Computed values

With r2SCAN on r2SCAN+rVV10 geometries, we obtain for a surface Ti atom (bonded to 6 O; 1.5 Å below the adsorbate-free surface's top heavy atom) beside intact adsorbed Hf(NMe2)4 on OH-terminated anatase TiO2(001) (4.7 terminal OH nm⁻²) (coverage 0.78 × 10¹⁴ cm⁻²) (remark: the real surface's full reconstruction is left out; at best metastable, as a reacted form is lower) a Bader charge on Ti in the ground state of 2.33 e.